DFT results

HSE06 hybrid DFT gives a neutral selenium vacancy in BaAg2InSe4 [I-42m, #121] (32-atom cell, μi = μi(pure element)) (remark: doubtful: it includes the strain energy of another functional's geometry) a formation enthalpy of 0.47 eV.
MACE-MPA-0 (machine-learned potential) gives the (10-10) surface of Cd5ZnTe6 [P31m] (20.4 Å film) a surface formation energy of 0.15 J/m^2.
BLYP predicts that a neutral lanthanum vacancy (site 2 of 3) in La4Sb3O4 [C2, #5] (33-atom cell, μi = μi(pure element)) (remark: doubtful: it includes the strain energy of another functional's geometry) has a formation enthalpy of 5.87 eV.
optPBE-vdW gives MnWN2 [P6_3/mmc, #194] a density of states N(E) averaged over approximately EF ± 0.4 eV of 0.443 states/eV per atom, a spin polarisation in the vicinity of the Fermi level of -6.47 % and a maximum site-projected spin moment of 2.277 μB.
GGA-PBEsol predicts that Zr2NiGe2 [C2/m, #12] has a θD from elastic constants of 429.6 K.
GGA-PBEsol predicts that HfTiGe2Se8 [I-4] has a formation energy from the elements of -0.57 eV atom⁻¹.
r2SCAN+SOC gives In2Te [P-3m1, #164] (remark: doubtful) a density of states N(E) averaged over approximately EF ± 0.4 eV of 0.271 states/eV per atom.
HISS predicts that Pt4LiCu11 [Pmmm, #47] (intermediate defect pair) has a density of states N(E) averaged over approximately EF ± 0.4 eV of 0.220 states/eV per atom.
r2SCAN meta-GGA predicts that the CaPdAuGa2 (100) surface [P4/nmm, #129] (6.3 Å thick film) has a surface formation energy of 1.03 J/m^2.
GAM predicts that the (001) surface of Sc2CoSiGe [C2/m] (8.3 Å film) has a work function of 3.25 eV.
r2SCAN meta-GGA gives the (110) surface of Ta4Nb4Mo [I4/mmm] (13.8 Å film) a density of states N(E) averaged over approximately EF ± 0.2 eV of 1.203 states/eV per atom.
DD-r2SCANH gives MgSn2O3 [Pmmn, #59] a computed maximum gap around the Fermi energy of 2.058 eV and a computed E_LUMO − E_HOMO of 2.058 eV.